At the DFT-PBE level, Ga2Al3InP4As2 (space group No. 8) (remark: doubtful: it includes the strain energy of another functional's geometry) shows a ΔE_mix vs. Cm GaAl2P2As and Cm GaIn2P2As of 4.536 meV per atom.